DFT results

UHf$_3$C$_4$ (uranium hafnium carbide) [Pm$\bar{3}$m, no. 221] by r²SCAN → bulk elastic modulus 224 GPa
intermetallic HfIn [Cmcm, no. 63], (061) facet by r²SCAN → E$_{vac}$ − E$_F$ 4.42 eV
CaLaSi2 [Pmmn], (001) surface by r²SCAN → surface energy γ 0.57 J/m^2
Nb32Ge15B [Cm] by r²SCAN → G-modulus 101 GPa, elastic modulus 258 GPa
BiCmV6O18 [P1] by r²SCAN → ρ 4.35 g/cm³, decomposition energy ΔE$_d$ (compound minus competing phases) 47 meV atom⁻¹, atomization energy per atom 5.79 eV atom⁻¹
Lu2ZnSe4 [Fd-3m], (111) surface by r²SCAN → surface energy γ 0.67 J/m^2
NaCoP (sodium cobalt phosphide) [P4/nmm, no. 129] by r²SCAN (remark: the magnetic order is undecided) → magnetization M 0.19 μ_B/atom
intermetallic TbThPd [P4$_2$/mcm, no. 132] by r²SCAN → V/N 25.8 Å^3/atom